r2SCAN run on Ni2Si (Pnma), Cr on Ni's site, the lowest of the inequivalent sites finished: Bader charge of Cr = 0.79 e, magnetic moment of Cr = 2.74 μB, relaxation volume = 4.4 Å³, shortest Cr-Si distance = 2.45 Å, shortest Cr-Ni distance = 2.54 Å